DFT results

We ran PBEsol on beta-W (ε_biax = -1.2% in the (110) plane) (remark: without LO-TO splitting) and found that its ω_max(Γ) is 267 cm-1. When RuPt3 (Pmmm) is calculated with PET-OMAD-S (machine-learned potential) (remark: without LO-TO splitting), the ω_max(Γ) is 200 cm-1. We ran PET-MAD-S 1.6 (machine-learned potential) on Li2CdCl2Br2 (Cmmm) (remark: without LO-TO splitting) and found that its ω_max(Γ) is 296 cm-1. We ran r2SCAN on La4S2TeSeH4 (C2/m) (ε_biax = +0.8% in the (001) plane) (remark: without LO-TO splitting) and found that its ω_max(Γ) is 1060 cm-1. When AgCo2BO4 (I-42m) is calculated with r2SCAN (remark: not the ground state; without LO-TO splitting), the ω_max(Γ) is 867 cm-1. We ran PET-OMat-S (machine-learned potential) on ZrAl3-type Pd3In (I4/mmm) (+2% uniaxial strain along [001], other dimensions held) (remark: without LO-TO splitting) and found that its ω_max(Γ) is 183 cm-1. We ran PET-OMat-S+D3(BJ) (machine-learned potential) on WMo2S4Te2 (Cm) (+2% uniaxial strain along [010]) (remark: without LO-TO splitting) and found that its ω_max(Γ) is 428 cm-1. We ran r2SCAN+D3(BJ) on Mg2In2Se3Te2 (P-3m1) (remark: without LO-TO splitting) and found that its ω_max(Γ) is 285 cm-1. We ran r2SCAN on Li7TaO6 (R3) (-2.4% axial strain in the [0001] direction) (remark: without LO-TO splitting) and found that its ω_max(Γ) is 764 cm-1. When B6PAs3Sb2 (P3m1) is calculated with PBEsol (remark: without LO-TO splitting), the ω_max(Γ) is 752 cm-1. When Sb2AlAs3 (P-3m1) is calculated with PBEsol (remark: without LO-TO splitting), the ω_max(Γ) is 226 cm-1. When Ni6InSb (P-6m2) is calculated with SevenNet-l3i5 (machine-learned potential) (remark: without LO-TO splitting), the ω_max(Γ) is 255 cm-1.